With r2SCAN+U, we obtain for Th₄UO₁₀ [R3̄m, #166] a nearest neighbours (U–O) of 2.37 Å and a nearest neighbours (Th–O) of 2.42 Å.
With r²SCAN, we obtain for Sc₂Zr₄Ga₃N₃ [C2/c, #15] a nearest neighbours (Sc–N) of 2.23 Å, a nearest neighbours (Zr–N) of 2.25 Å and a nearest neighbours (Zr–Ga) of 2.92 Å.
Calculations on CsFePdF₆ [P312, #149] with r2SCAN+U yield a nearest neighbours (Fe–F) of 1.95 Å, a nearest neighbours (Pd–F) of 2.18 Å and a nearest neighbours (Cs–F) of 2.99 Å.
With r²SCAN, we obtain for HfZr2Ru5B2 [P4/mbm] a nearest neighbours (Ru–B) of 2.21 Å, a nearest neighbours (Hf–Ru) of 2.70 Å and a nearest neighbours (Zr–B) of 2.72 Å.
With r²SCAN, we obtain for ScRhAl₂ [Cmcm, #63] a nearest neighbours (Rh–Al) of 2.51 Å and a nearest neighbours (Sc–Rh) of 2.64 Å.
Calculations on TiPd₄Cu₅ [P1̄, #2] with r²SCAN yield a nearest neighbours (Ti–Pd) of 2.54 Å and a nearest neighbours (Cu–Cu) of 2.56 Å.
With r²SCAN, we obtain for KPu₂S₆ [Immm, #71] a nearest neighbours (S–S) of 2.07 Å, a nearest neighbours (Pu–S) of 2.77 Å and a nearest neighbours (K–S) of 3.34 Å.
With r²SCAN, we obtain for Mn₆Ga₃C₂N [C2/m, #12] a nearest neighbours (Mn–C) of 1.99 Å, a nearest neighbours (Mn–N) of 2.00 Å and a nearest neighbours (Mn–Ga) of 2.66 Å.
With r²SCAN, we obtain for K₂CdSiO₄ [Pca2₁, #29] a nearest neighbours (Si–O) of 1.63 Å, a nearest neighbours (Cd–O) of 2.15 Å and a nearest neighbours (K–O) of 2.59 Å.
With r2SCAN+rVV10, we obtain for RbCaBr2Cl [P4/mbm] a nearest neighbours (Ca–Cl) of 2.69 Å, a nearest neighbours (Ca–Br) of 2.85 Å and a nearest neighbours (Rb–Br) of 3.46 Å.
Calculations on Na₂Au₃Si₂ [C2/m, #12] with r²SCAN yield a nearest neighbours (Si–Si) of 2.42 Å, a nearest neighbours (Au–Si) of 2.46 Å and a nearest neighbours (Na–Au) of 2.94 Å.
With r²SCAN, we obtain for CaNi₂Al₄ [Pnma, #62] a nearest neighbours (Ni–Al) of 2.41 Å and a nearest neighbours (Ca–Al) of 2.95 Å.
Calculations on CaAgGa₃ [Cmcm, #63] with r²SCAN yield a nearest neighbours (Ag–Ga) of 2.53 Å, a nearest neighbours (Ga–Ga) of 2.60 Å and a nearest neighbours (Ca–Ga) of 3.20 Å.
Calculations on C₁₄H₁₂N₂O₅S [P2₁, #4] with r2SCAN+rVV10 yield a nearest neighbours (H–N) of 1.02 Å, a nearest neighbours (C–H) of 1.08 Å, a nearest neighbours (C–O) of 1.22 Å, a nearest neighbours (O–N) of 1.22 Å, a nearest neighbours (C–C) of 1.38 Å and a nearest neighbours (O–S) of 1.43 Å.
With r²SCAN, we obtain for LiSbTeO₆ [P3̄1c, #163] a nearest neighbours (Te–O) of 1.94 Å, a nearest neighbours (Sb–O) of 2.00 Å and a nearest neighbours (Li–O) of 2.29 Å.
Calculations on Co₂Ni₃Pt₃ [Immm, #71] with r²SCAN yield a nearest neighbours (Co–Ni) of 2.53 Å, a nearest neighbours (Co–Pt) of 2.54 Å and a nearest neighbours (Ni–Pt) of 2.59 Å.